| Compound | Space group | Functional | Remark | Mixing enthalpy with respect to Fd$\bar{3}$m CuAl$_{2}$O$_{4}$ and Fd$\bar{3}$m CuGa$_{2}$O$_{4}$ [meV atom⁻¹] |
|---|---|---|---|---|
| GaAlCuO$_{4}$ | Imma | r2SCAN+D3(BJ)-ATM | doubtful: the cell and its end members may not have kept one structure | -12.47 |